Calculated properties

* a single C adatom on bare TiN(100): r2SCAN+rVV10 nearest-neighbour distance to N at the saddle point for the most facile hop 1.68 angstrom, adatom height at the transition state of the easiest hop, relative to the clean surface's outermost atom 1.02 angstrom, q_Bader at the saddle point of the easiest hop -0.38 e, adatom local spin magnetic moment, magnitude, by Hirshfeld analysis at the saddle of the minimum-barrier hop 0.00 μ_B